Computed values

* amorphous InGaZnO4 (cooled at 3 K/ps), O atom (bonded to 1 In, 1 Ga and 1 Zn at 1.80 to 2.09 Å), defect-free, quenched sample 2: r2SCAN (remark: such values missed their lab check; a learned potential made the glass) quadrupole coupling C_Q of ¹⁷O 4.40 MHz, field-gradient asymmetry η 0.32